Computed values

1. Bi4As2Se3 (P-3m1), -3% uniaxial strain along [1-100]: rVV10 (remark: doubtful: the gap is so narrow that the bands may be crossed or inverted) calculated band gap 0.10 eV
2. orthorhombic InGa₃Sb₃As (Pmm2, #25), uniaxial [100] strain of +1.5%, laterally clamped: DFT-r2SCAN lowest optical phonon at the zone centre (negative if imaginary) 44.75 cm⁻¹
3. niobium gallium carbide MAX phase, under biaxial strain of +1.5% in the (0001) plane: DFT-r2SCAN density of states within about 0.2 eV of the Fermi level 0.437 states/eV per atom, energy relative to the unstrained cell 5.688 meV/atom, mean in-plane stress, positive in tension 3.983 GPa
4. tetragonal MgPbHg₂S₄ (magnesium lead mercury sulfide) (I4̄2m, #121): DFT-HSE06 calculated band gap 1.49 eV
5. orthorhombic Ta-Pt compound TaPt₂ (Immm, #71): DFT-HSE06 bulk modulus 280 GPa
6. monoclinic Hg₂Ge₂Sb₃As (C2, #5): DFT-PBEsol formation energy 0.09 eV per atom
7. CoMo3 (Immm), -0.5% uniaxial strain along [001]: DFT-HSE06 calculated band gap 0.00 eV
8. monoclinic CuCdAlS₃ (copper cadmium aluminum sulfide) (Cm, #8): DFT-PBEsol shear modulus (Hill average) 27.20 GPa, Young's modulus (Hill average) 73.12 GPa, Poisson's ratio (Hill average) 0.344, longitudinal speed of sound in a polycrystal 5.264 km/s, transverse speed of sound in a polycrystal 2.566 km/s
9. monoclinic LaAlTe₂ (lanthanum aluminum telluride) (Pm, #6), uniaxial strain ∥ [001]: -1.2%: GW (G₀W₀@r²SCAN) calculated smallest direct gap 0.850 eV
10. tetragonal W-Mo-Al compound W₄MoAl (P4/mmm, #123): r²SCAN+rVV10 volume 15.6 Å³ per atom
11. orthorhombic Ti₃S (titanium sulfide) (Cmcm, #63): DFT-PBEsol elastic Debye temperature 528.7 K
12. orthorhombic Ta-Pt compound Ta₅Pt₃ (Cmmm, #65): DFT-PBEsol density of states within about 0.2 eV of the Fermi level 0.771 states/eV per atom, shear modulus (Hill average) 67.07 GPa, Young's modulus (Hill average) 184.7 GPa, Poisson's ratio (Hill average) 0.377, longitudinal speed of sound in a polycrystal 4.247 km/s, transverse speed of sound in a polycrystal 1.889 km/s
13. hexagonal ZrSiC₂ (P6₃mc, #186): vdW-DF2 lowest optical phonon at the zone centre (negative if imaginary) 43.32 cm⁻¹
14. tetragonal Mg-Ag-Zn compound Mg₃AgZn₂ (P4/mmm, #123): DFT-PBEsol density of states within about 0.2 eV of the Fermi level 0.288 states/eV per atom, Drude plasma energy (mean over directions) 7.665 eV, Drude plasma energy (in the basal plane) 7.858 eV, Drude plasma energy (along c) 7.262 eV, resistivity times mean free path, ρλ (mean over directions) 10.29 10⁻¹⁶ Ω m², resistivity times mean free path, ρλ (in the basal plane) 9.914 10⁻¹⁶ Ω m²
15. monoclinic RbSiH₂ (C2, #5): DFT-PBEsol lowest optical phonon at the zone centre (negative if imaginary) 56.56 cm⁻¹, mean electronic relative permittivity 3.561, long-wavelength refractive index (mean over directions) 1.887
16. cubic V-Ir-Ni compound V₆IrNi (Pm3̄, #200): DFT-HSE06 formation energy -0.37 eV per atom